First-principles data

low-density amorphous structure of InGaZnO₄ at 4.75 grams per cubic centimetre, H atom (of a hydroxyl; nearest O at 0.983 and 1.90 Å; its O has Ga at 1.85 Å (which has 4 O), In at 2.22 Å (5 O)) at interstitial H (charge -1; as a hydroxyl; nearest metals Ga at 2.3 Å, In at 2.6 Å, Zn at 3.0 Å, Ga at 3.1 Å and In at 3.1 Å) | HSE06 on r2SCAN geometries (remark: such values missed their lab check, which had only other elements; a learned potential made the glass; metals trap two of the electrons, and in HSE06 such forms are almost never as stable as charge +1) | quadrupole coupling C_Q of ²H 0.241 MHz | field-gradient asymmetry η 0.10